Calculated properties

r2SCAN meta-GGA run on Hf3TiO2N4(1 1 1) slab (space group Ibca, orthorhombic) finished: surface energy = 1.27 J/m²
r2SCAN+rVV10 run on Cs3NbTe4(1 0 0) slab (space group Pnma, orthorhombic) finished: surface energy = 0.27 J/m²
r2SCAN meta-GGA run on LiGaGeO4 (space group P4122), (100) surface finished: surface energy = 1.49 J/m²
r2SCAN meta-GGA run on KBeSb(11-22) slab (space group P63/mmc, hexagonal) finished: surface energy = 0.55 J/m²
r2SCAN+rVV10 run on TiMo2 (space group P-3m1), (0001) surface finished: surface energy = 3.04 J/m²
r2SCAN meta-GGA run on RuBe3(1 0 1) slab (space group P21/c, monoclinic) finished: surface energy = 2.52 J/m²
r2SCAN meta-GGA run on CaRuIr(1 1 0) slab (space group Imma, orthorhombic) finished: surface energy = 1.73 J/m²
r2SCAN+rVV10 run on La4Bi2O3(1 1 3) slab (space group P42/nnm, tetragonal) finished: surface energy = 0.78 J/m²
r2SCAN meta-GGA run on PtGa(20-21) slab (space group P63/mmc, hexagonal) finished: surface energy = 1.27 J/m²
r2SCAN+U run on FeNbO4(1 0 0) slab (space group Pmmn, orthorhombic) finished: surface energy = 0.71 J/m²
r2SCAN+rVV10 run on ordered Rb2Te1.5S1.5(1 0 -1) slab (space group P1, triclinic) finished: surface energy = 0.30 J/m²
r2SCAN meta-GGA run on Os4Ga2Al2Ge3(1 0 4) slab (space group P-4c2, tetragonal) (remark: may be polar) finished: surface energy = 1.86 J/m²